Simulation summary

Cu4Si3 (No. 11) | r²SCAN | mass density: 5.69 g/cm³ | ΔE vs. competing phases: 58 meV per atom | E_coh: 4.23 eV/atom | density of states at the Fermi energy: 0.22 per eV per atom